Computed values

triclinic BaAg$_2$SnTeS$_3$ [No. 1], p-type conduction by HSE06+SOC → 900 K Seebeck coefficient when doped to 1e+18 carriers per cubic centimeter 545 uV/K, 900 K Seebeck coefficient when doped to 1e+19 carriers per cubic centimeter 349 uV/K, 900 K Seebeck coefficient when doped to 1e+20 carriers per cubic centimeter 167 uV/K
Li3BP2O8 [P-1], electrons by HSE06+SOC → 900 K Seebeck coefficient when doped to 1e+18 carriers per cubic centimeter -574 uV/K, 900 K Seebeck coefficient when doped to 1e+19 carriers per cubic centimeter -377 uV/K, 900 K Seebeck coefficient when doped to 1e+20 carriers per cubic centimeter -189 uV/K
triclinic TeS [No. 1], conduction-band electrons by HSE06+SOC → 900 K Seebeck coefficient when doped to 1e+18 carriers per cubic centimeter -625 uV/K, 900 K Seebeck coefficient when doped to 1e+19 carriers per cubic centimeter -430 uV/K, 900 K Seebeck coefficient when doped to 1e+20 carriers per cubic centimeter -248 uV/K, 900 K Seebeck coefficient when doped to 1e+21 carriers per cubic centimeter -132 uV/K
Rb2ThF6 [P-62m], electrons by r2SCAN+SOC → 900 K Seebeck coefficient when doped to 1e+18 carriers per cubic centimeter -790 uV/K, 900 K Seebeck coefficient when doped to 1e+19 carriers per cubic centimeter -592 uV/K, 900 K Seebeck coefficient when doped to 1e+20 carriers per cubic centimeter -394 uV/K, 900 K Seebeck coefficient when doped to 1e+21 carriers per cubic centimeter -202 uV/K
hexagonal Ba$_3$AsN [No. 194], conduction-band electrons by r2SCAN+SOC (remark: The undoped crystal's own electrons and holes change the coefficient by 10 μV/K or more up to 10¹⁸ per cm³ at 900 K, and the second set's often at heavier doping and lower temperature too. Those values hang on the gap, and on giving electrons and holes the same relaxation time. r2SCAN usually makes a gap too narrow. HSE06 gives these bands a gap of 1.40 eV) → 900 K Seebeck coefficient when doped to 1e+18 carriers per cubic centimeter -614 uV/K, 900 K Seebeck coefficient when doped to 1e+19 carriers per cubic centimeter -429 uV/K, 900 K Seebeck coefficient when doped to 1e+20 carriers per cubic centimeter -242 uV/K, 900 K Seebeck coefficient when doped to 1e+21 carriers per cubic centimeter -113 uV/K
monoclinic KAlF$_4$ (potassium aluminium tetrafluoride) [No. 11], conduction-band electrons by HSE06+SOC → 900 K Seebeck coefficient when doped to 1e+18 carriers per cubic centimeter -563 uV/K, 900 K Seebeck coefficient when doped to 1e+19 carriers per cubic centimeter -366 uV/K, 900 K Seebeck coefficient when doped to 1e+20 carriers per cubic centimeter -179 uV/K
orthorhombic MgZrN$_2$ [No. 62], conduction-band electrons by r2SCAN+SOC → 900 K Seebeck coefficient when doped to 1e+18 carriers per cubic centimeter -636 uV/K, 900 K Seebeck coefficient when doped to 1e+19 carriers per cubic centimeter -438 uV/K, 900 K Seebeck coefficient when doped to 1e+20 carriers per cubic centimeter -244 uV/K, 900 K Seebeck coefficient when doped to 1e+21 carriers per cubic centimeter -91 uV/K
tetragonal CdZnSn$_2$As$_4$ [No. 82], conduction-band electrons by HSE06+SOC → 900 K Seebeck coefficient when doped to 1e+18 carriers per cubic centimeter -212 uV/K, 900 K Seebeck coefficient when doped to 1e+19 carriers per cubic centimeter -112 uV/K
orthorhombic GaSbO$_4$ (gallium antimonate) [No. 65], p-type conduction by HSE06+SOC → 900 K Seebeck coefficient when doped to 1e+18 carriers per cubic centimeter 699 uV/K, 900 K Seebeck coefficient when doped to 1e+19 carriers per cubic centimeter 502 uV/K, 900 K Seebeck coefficient when doped to 1e+20 carriers per cubic centimeter 307 uV/K, 900 K Seebeck coefficient when doped to 1e+21 carriers per cubic centimeter 142 uV/K
monoclinic Ag$_3$Sc(PO$_4$)$_2$ [No. 12], conduction-band electrons by r2SCAN+SOC → 900 K Seebeck coefficient when doped to 1e+18 carriers per cubic centimeter -580 uV/K, 900 K Seebeck coefficient when doped to 1e+19 carriers per cubic centimeter -382 uV/K, 900 K Seebeck coefficient when doped to 1e+20 carriers per cubic centimeter -195 uV/K, 900 K Seebeck coefficient when doped to 1e+21 carriers per cubic centimeter -60 uV/K
monoclinic BaS$_4$O$_{13}$ [No. 15], p-type conduction by HSE06+SOC (remark: The holes are so heavy that they may hop rather than move in bands, which the calculation assumes) → 900 K Seebeck coefficient when doped to 1e+18 carriers per cubic centimeter 831 uV/K, 900 K Seebeck coefficient when doped to 1e+19 carriers per cubic centimeter 632 uV/K, 900 K Seebeck coefficient when doped to 1e+20 carriers per cubic centimeter 434 uV/K, 900 K Seebeck coefficient when doped to 1e+21 carriers per cubic centimeter 232 uV/K
K2NaGaP2 [Ibam], holes by r2SCAN+SOC → 900 K Seebeck coefficient when doped to 1e+18 carriers per cubic centimeter 808 uV/K, 900 K Seebeck coefficient when doped to 1e+19 carriers per cubic centimeter 610 uV/K, 900 K Seebeck coefficient when doped to 1e+20 carriers per cubic centimeter 412 uV/K, 900 K Seebeck coefficient when doped to 1e+21 carriers per cubic centimeter 216 uV/K